Simulation summary

Ba2SSe (space group R-3m), -0.8% uniaxial strain along [0001] by HSE06 -> computed band gap 2.95 eV
Ag4KCsRb2S4 (space group C2/m), +1% biaxial strain in the (100) plane by CHGNet 0.3.0 (machine-learned potential) -> lowest optical phonon at the zone centre (negative if imaginary) 29.57 cm⁻¹
Ga3Au4 (space group I4/mmm), on the lattice of Au4Al3 by r2SCAN -> computed band gap 0.00 eV
CdCaSi (space group P6_3/mmc) by HISS -> volume 23.7 Å³/atom